Calculated properties

Q: What does DFT (PBEsol) give for K₂SbNbO₆ in Pmm2?
A: The maximum first-shell bond length around niobium is 2.120 angstrom.

Q: What does DFT (r2SCAN) give for ordered Ta₀.₅Nb₀.₅P in Pmm2?
A: The maximum first-shell bond length around niobium is 2.540 angstrom.

Q: What does DFT (PBEsol) give for monoclinic aluminium niobate (ε_[100] = +2.4%, uniaxial)?
A: The maximum first-shell bond length around niobium is 2.280 angstrom and the mean transverse strain ε_trans is -0.653 %.

Q: What does DFT (PBEsol) give for NbTa₅N₆ in Cm (ε_[100] = +3%, uniaxial)?
A: The maximum first-shell bond length around niobium is 2.189 angstrom and the mean transverse strain ε_trans is -0.735 %.

Task: estimate the DFT (PBEsol) result for niobium subcarbide in Pnma.
Answer: maximum first-shell bond length around niobium 2.218 angstrom

Task: estimate the DFT (PBEsol) result for ordered Ta₀.₂₅Nb₀.₇₅P in C2 (biaxial ε∥ = -3%, (001) plane).
Answer: maximum first-shell bond length around niobium 2.541 angstrom and strain perpendicular to the (001) plane 1.343 %

Q: What does DFT (PBEsol) give for Nb3WNi4Si4 in Pm (-2.4% biaxial strain in the (001) plane)?
A: The maximum first-shell bond length around niobium is 3.490 angstrom and the strain perpendicular to the (001) plane is 2.424 %.

Q: What does DFT (PBEsol) give for Nb7V in P2/m (+1.6% uniaxial strain along [010])?
A: The maximum first-shell bond length around niobium is 3.306 angstrom and the mean transverse strain ε_trans is -0.713 %.

Q: What does DFT (r2SCAN) give for ordered Ta₀.₅Nb₀.₅As₀.₅P₀.₅ in Imm2 (biaxial ε∥ = -1.5%, (001) plane)?
A: The maximum first-shell bond length around niobium is 2.612 angstrom and the strain perpendicular to the (001) plane is 1.485 %.

Task: estimate the PBE+D3(BJ) result for Mo₃NbS₈ in Imm2 (biaxial ε∥ = +2.4%, (010) plane).
Answer: maximum first-shell bond length around niobium 2.465 angstrom and strain perpendicular to the (010) plane -0.654 %

Q: What does DFT (PBEsol) give for NbTiO₄ in Cmmm?
A: The maximum first-shell bond length around niobium is 2.030 angstrom.

Task: estimate the DFT-LDA result for NbTaO₅ in Pmn2₁ (biaxial ε∥ = +1.5%, (001) plane).
Answer: maximum first-shell bond length around niobium 2.174 angstrom and strain perpendicular to the (001) plane -1.271 %